## rhombohedral tungsten(IV) sulfide, 2D form, 1 layer
SevenNet-0+D3(BJ) (machine-learned potential) results
cleavage energy E_cl: 0.53 J m⁻²